First-principles data

With ωB97X-D3(BJ), we obtain for the TaHI<sub>4</sub> + SiH<sub>4</sub> → TaH<sub>2</sub>I<sub>3</sub> + SiH<sub>3</sub>I ligand-exchange transition state in the gas phase (on the singlet potential energy surface) a Ta···I separation in the bond undergoing cleavage of 2.80 Å, a Mayer bond order of the breaking Ta–I bond of 0.69, a Si···H separation in the bond undergoing cleavage of 1.72 Å, a Mayer bond order of the breaking Si–H bond of 0.36, a Ta-H distance (forming bond) of 1.81 Å and a Mayer bond order of the forming Ta-H bond of 0.52.